compound & space group & system & functional & remark & result \\
\hline
AuAsO$_4$ & C2/c & S substituting for O, 8f site at (0.02, 0.23, 0.07) & r²SCAN with HSE06 band edges & - & unpaired-spin count for q = +1 1; unpaired-spin count for q = 0 0.00 \\
MgGeTeO$_6$ & P$\bar{3}$1c & Ge monovacancy & r²SCAN with HSE06 band edges & - & unpaired-spin count for q = -2 0.00; unpaired-spin count for q = -3 1; unpaired-spin count for q = -4 0.00 \\
sulvanite-type Cu3VTe4 & P-43m & interstitial V & r²SCAN+rVV10 with HSE06 band edges & further charges may be stable & unpaired-spin count for q = +2 3 \\
Tb$_3$CuSiSe$_7$ & P6$_3$ & N substituting for Se, 6c lattice site at (0.1, 0.58, 0.74) in reduced coordinates & r²SCAN with HSE06 band edges & further charges may be stable & unpaired-spin count for q = 0 1; unpaired-spin count for q = -1 0.00 \\
ordered inverse spinel MgGa$_2$O$_4$ & P4$_1$22 & O self-interstitial & r²SCAN with HSE06 band edges & further charges may be stable & unpaired-spin count for q = +1 1; unpaired-spin count for q = 0 0.00; unpaired-spin count for q = -1 1; unpaired-spin count for q = -2 0.00 \\
Sr$_3$GaN$_3$ & P6$_3$/m & antisite Ga on the Sr sublattice & r²SCAN with HSE06 band edges & further charges may be stable & unpaired-spin count for q = +1 0.00; unpaired-spin count for q = 0 1 \\
Mg$_6$Se$_5$S & C2/m & S monovacancy & r²SCAN with HSE06 band edges & further charges may be stable & unpaired-spin count for q = +2 0.00; unpaired-spin count for q = +1 1; unpaired-spin count for q = 0 0.00 \\
MgCdSe$_2$ & P$\bar{4}$m2 & N substituting for Se & r²SCAN+rVV10 with HSE06 band edges & - & unpaired-spin count for q = +2 1; unpaired-spin count for q = +1 0.00; unpaired-spin count for q = 0 1; unpaired-spin count for q = -1 0.00 \\
Mg$_5$CdO$_6$ & C2/m & In substituting for Cd & r²SCAN with HSE06 band edges & further charges may be stable & unpaired-spin count for q = +1 0.00; unpaired-spin count for q = 0 1 \\
cuprite-type Ag$_2$O & - & Eu substituting for Ag & r²SCAN with HSE06 band edges & further charges may be stable & unpaired-spin count for q = +2 6; unpaired-spin count for q = +1 7; unpaired-spin count for q = 0 8 \\
KCuS & Pnma & Zn substituting for Cu & r²SCAN+rVV10 with HSE06 band edges & - & unpaired-spin count for q = +1 0.00; unpaired-spin count for q = 0 1; unpaired-spin count for q = -1 0.00 \\
Ag2ZnSnTe4 & I-4 & Zn on Sn's site & r²SCAN+rVV10 with HSE06 band edges & further charges may be stable & unpaired-spin count for q = 0 0.00; unpaired-spin count for q = -1 1; unpaired-spin count for q = -2 0.00 \\